Simulation summary

Compound, Symmetry, Theory, Result
intermetallic TiVIr6, "P4/mmm, tetragonal", r2SCAN, Ti-3d N(EF) per eV per Ti atom 0.21; V-3d N(EF) per eV per V atom 0.40; Ir-5d N(EF) per eV per Ir atom 0.45
HgCdAsBr, "Pmma, orthorhombic", r²SCAN+rVV10 shifted to the HSE06 gap, n(0) 2.52; high-frequency relative permittivity 6.37; RI at 589 nm 2.82; optical anisotropy Δn in the long-wavelength limit 0.075; birefringence Δn at 589 nm 0.172; photon energy hν at the 1 per micron onset of direct absorption 2.34 eV
UO2(H3PO2)(H2PO2)2, "P212121, orthorhombic", r²SCAN shifted to the HSE06 gap, "photon energy hν at the 1 per micron onset of direct absorption 4.53 eV; calculated offset of the absorption onset above the band gap 0.05 eV; photon energy hν at the 10 per micron onset of direct absorption 4.88 eV; direct absorption coefficient at 589 nm 0.00 per μm; ideal solar cell efficiency η (thickness L = 0.5 μm, direct absorption) 0.0 %"
Rb2LiErCl6, Fm-3m, r²SCAN+rVV10, Li–Cl nearest-neighbor distance 2.52 angstrom; Er–Cl nearest-neighbor distance 2.58 angstrom; Rb–Cl nearest-neighbor distance 3.61 angstrom